| formula | case | functional | remark | bond dissociation energy at 0 K [eV] |
|---|---|---|---|---|
| Cl atom loss from gaseous IrCl3(NH2) to form IrCl2(NH2) | - | r²SCAN-D4//ωB97X-D3(BJ) | not checked against measurements | 2.72 |
| gas-phase dissociation StBu → (CH3)2CS + CH3 | parent molecule: tert-butanethiyl radical | B2GP-PLYP-D3(BJ)//ωB97X-D3(BJ) | not checked against measurements | 1.29 |